Computed values

At the OFR2 level, MgHfAg4 (Cmmm) (under 1.5 GPa) shows a density of electronic states g(E) within roughly 0.2 eV on either side of the Fermi level of 0.392 states/eV per atom.
According to GGA-PBEsol, Ti2CuAl5 (Cmmm) has a density of electronic states g(E) within roughly 0.2 eV on either side of the Fermi level of 0.338 states/eV per atom, a G_VRH of 88.93 GPa, an E_VRH of 214.0 GPa, a Poisson's ratio (Voigt–Reuss–Hill average) of 0.203, a polycrystalline longitudinal sound velocity of 7.596 km s⁻¹ and an isotropic aggregate V_S of 4.637 km s⁻¹.
According to OFR2, MgAgInSn (Cm) has a density of electronic states g(E) within roughly 0.2 eV on either side of the Fermi level of 0.312 states/eV per atom and an average Fermi velocity of 6.680 10⁵ m/s.
According to GGA-PBEsol, MgLaCu2 (Fm-3m) (+3.6% biaxial strain in the (111) plane) has a density of electronic states g(E) within roughly 0.2 eV on either side of the Fermi level of 0.738 states/eV per atom, an average Fermi velocity of 4.082 10⁵ m/s and an average in-plane normal stress (+ tensile, − compressive) of 3.037 GPa.
According to DFT-LDA, V3Ge (P4/mmm) has a density of electronic states g(E) within roughly 0.2 eV on either side of the Fermi level of 1.011 states/eV per atom and an average Fermi velocity of 2.212 10⁵ m/s.
At the r²SCAN level, rock-salt InAs (Fm-3m) (-4.5% [110] uniaxial strain) shows a density of electronic states g(E) within roughly 0.2 eV on either side of the Fermi level of 0.504 states/eV per atom, an average Fermi velocity of 7.893 10⁵ m/s and a uniaxial tensile stress (negative in compression) of -3.912 GPa.
At the AM05 level, SrLuPt2Ga2 (P-3m1) shows a density of electronic states g(E) within roughly 0.2 eV on either side of the Fermi level of 0.525 states/eV per atom.
According to GGA-PBEsol, ordered MnS0.2Se0.6Te0.2 (R3m) (lattice parameters set to Zn5SSe3Te values) has a density of electronic states g(E) within roughly 0.2 eV on either side of the Fermi level of 0.721 states/eV per atom, a spin polarization P close to the Fermi level of -24.17 % and a highest spin moment of any atom of 4.109 μ_B.
According to HSE, Zr4AlAsN2 (P-6m2) has a density of electronic states g(E) within roughly 0.2 eV on either side of the Fermi level of 0.268 states/eV per atom.
At the r2SCAN+SOC level, PtPdIn (C2/m) shows a density of electronic states g(E) within roughly 0.2 eV on either side of the Fermi level of 0.326 states/eV per atom.
At the r2SCAN+D3(BJ)-ATM level, V2AlC MAX phase (P63/mmc) (-1% [11-20] uniaxial strain) shows a density of electronic states g(E) within roughly 0.2 eV on either side of the Fermi level of 0.529 states/eV per atom, a ΔE vs. the undeformed cell of 1.223 meV/atom and a uniaxial tensile stress (negative in compression) of -3.266 GPa.
According to GGA-PBEsol, rock-salt GaTe (Fm-3m) (-1% [111] uniaxial strain) has a density of electronic states g(E) within roughly 0.2 eV on either side of the Fermi level of 0.388 states/eV per atom, an average Fermi velocity of 11.73 10⁵ m/s, a ΔE vs. the undeformed cell of 0.312 meV/atom and a uniaxial tensile stress (negative in compression) of -0.447 GPa.
At the r²SCAN level, TaTi2SiC4 (P3m1) (-0.8% [0001] uniaxial strain) shows a density of electronic states g(E) within roughly 0.2 eV on either side of the Fermi level of 0.262 states/eV per atom, a ΔE vs. the undeformed cell of 0.548 meV/atom and a uniaxial tensile stress (negative in compression) of -1.774 GPa.
At the r2SCAN-L level, YRu2P2 (I4/mmm) shows a density of electronic states g(E) within roughly 0.2 eV on either side of the Fermi level of 0.383 states/eV per atom.
According to GGA-PBEsol, ordered Sn0.375Ge0.625 (P-4m2) (biaxial ε_∥ = -0.75%, (110) plane) has a density of electronic states g(E) within roughly 0.2 eV on either side of the Fermi level of 0.064 states/eV per atom, a ΔE vs. the undeformed cell of 0.877 meV/atom and an average in-plane normal stress (+ tensile, − compressive) of -0.709 GPa.
According to r²SCAN, NiCu4 (I4/m) (biaxial ε_∥ = +1.2%, (001) plane) has a density of electronic states g(E) within roughly 0.2 eV on either side of the Fermi level of 0.410 states/eV per atom, a ΔE vs. the undeformed cell of 1.451 meV/atom and an average in-plane normal stress (+ tensile, − compressive) of 1.629 GPa.